Simulation summary

monoclinic Ge₂O₇PuYb (space group C2, no. 5) by r²SCAN → calculated fundamental gap including spin–orbit effects 0.00 eV
monoclinic AsBeCs (space group C2/m, no. 12) by r2SCAN+rVV10 → mean atomic volume 28.5 Å3/atom
rhombohedral BiP₄Y₅ (space group R3̄m, no. 166) by r²SCAN → N(EF) including spin-orbit coupling 0.18 per eV per atom
Rb6AuBr5 (space group C2/m) by r2SCAN+rVV10 → hole mass 7° off the ab-plane normal 9.9 m₀, mh* (7° from a) 15 m₀, mh* (∥ b) 16 m₀
hexagonal AlFeNb (space group P6̄2m, no. 189) by r²SCAN → mean atoms-in-molecules (AIM) basin volume for Nb 15.5 Å³, mean atoms-in-molecules (AIM) basin volume for Fe 19.0 Å³, mean atoms-in-molecules (AIM) basin volume for Al 9.4 Å³
hexagonal AuGe₂In₆ (space group P6̄2m, no. 189) by r²SCAN → Au-5d N(EF) per eV per Au atom 0.079, In-5s N(EF) per eV per In atom 0.14, In-5p N(EF) per eV per In atom 0.22, Ge-4s N(EF) per eV per Ge atom 0.082, Ge-4p N(EF) per eV per Ge atom 0.43
Ba3WO6 (space group P1) by r²SCAN → effective mass of electrons at an angle of 4° to [101̄] 1.7 m₀, conduction-band effective mass 19° off the ac-plane normal 2.5 m₀, effective mass of electrons at an angle of 11° to [111] 6.1 m₀
C16H6F4N4 (space group P21/c) by r2SCAN+rVV10 shifted to the HSE06 gap → n(0) 1.93, optical dielectric constant 3.72, index of refraction at 589 nm 2.04, static electronic birefringence 0.736, birefringence at 589 nm 0.919, photon energy at which the direct absorption coefficient reaches 1 μm⁻¹ 3.53 eV